Computed values

[r2SCAN+rVV10] bare (0001) β-Si₃N₄, Hf atom (bonded to 3 N and C, and to 3 N of the surface) of intact adsorbed HfCp(NMe2)3, adsorption density 0.67 nm⁻² (remark: the surface is metastable, as it has a lower form; partly dissociated, with a bond stretched by over 18%; at best metastable, as a reacted form is lower): shortest Hf–N bond = 2.15 angstrom, maximum Hf–N bond length = 2.36 angstrom, bond distance R(Hf–C) = 2.59 angstrom, closest Hf–N contact distance to the surface = 2.22 angstrom, maximum Hf–N bond distance to the substrate = 2.59 angstrom, height z (z = 0 at the top heavy atom of the adsorbate-free surface) = 1.2 angstrom
[r2SCAN+rVV10] bare non-crystalline InGaZnO₄, Hf atom (in C4H12HfN2; bonded to 2 N, and to 3 O of the surface) of the adsorbed product of the step Hf(NMe2)3* → Hf(NMe2)2* + NMe2* (earlier: Hf(NMe2)4 dissociates at its bond to NMe2), adsorption density 0.86 nm⁻² (remark: one small patch, and a learned potential made the glass; the product may have lower forms): shortest Hf–N bond = 2.06 angstrom, maximum Hf–N bond length = 2.26 angstrom, closest Hf–O contact distance to the surface = 1.92 angstrom, maximum Hf–O bond distance to the substrate = 2.23 angstrom, height z (z = 0 at the top heavy atom of the adsorbate-free surface) = 0.2 angstrom
[r2SCAN+rVV10] hydroxylated (-111) facet of m-HfO₂ bearing 2.3 terminal and 2.3 bridging OH groups plus 2.3 adsorbed H₂O per nm², Hf atom (in C12H33HfN4; bonded to 4 N, and to 2 O of the surface) of reacted Hf(NEtMe)4 (turned into C12H33HfN4 (with H from the slab, on Hf and O)), adsorption density 0.76 nm⁻² (remark: other products may be lower): shortest Hf–N bond = 2.09 angstrom, maximum Hf–N bond length = 2.46 angstrom, closest Hf–O contact distance to the surface = 2.15 angstrom, maximum Hf–O bond distance to the substrate = 2.18 angstrom, height z (z = 0 at the top heavy atom of the adsorbate-free surface) = 1.3 angstrom